Calculated properties

Within hybrid DFT (HSE06), Ga4SrBaO8 (P-31m, no. 162) is found to have an atomic volume of 14.6 A^3/atom.
K2InCoO4 (Cm) was studied in r2SCAN+rVV10, where its theoretical electronic band gap equals 1.49 eV.
Al3In2PAs4 (I-4m2, no. 119) was studied in EV93, where its average high-frequency dielectric constant equals 9.396 and its directionally averaged long-wavelength refractive index equals 3.065.
SnZrO4 (I-4m2, no. 119) was studied in PET-OMat-S (machine-learned potential), where its softest optical mode frequency at q = 0 (negative if unstable) equals 136.1 1/cm, its average lattice thermal conductivity at 300 K equals 15.44 W/m·K, its in-plane (⊥ c) lattice thermal conductivity at 300 K equals 18.47 W/m·K, its c-axis lattice thermal conductivity at 300 K equals 9.367 W/m·K and its direction-averaged lattice contribution to the thermal conductivity at 300 K with every element isotopically pure equals 15.66 W/m·K.